Computed values

gaseous NiI(NH2) (name: amidoiodonickel) was studied in r2SCAN-D4//ωB97X-D3(BJ) (remark: not checked against measurements), where its adiabatic electron affinity equals 1.99 eV.